Computed values

Formula; Space group; System; Theory; Defect formation energy [eV]
orthorhombic Ca2Ag5; Ibam, #72; neutral Ca-site vacancy, calcium-rich environment; r2SCAN meta-GGA; 1.69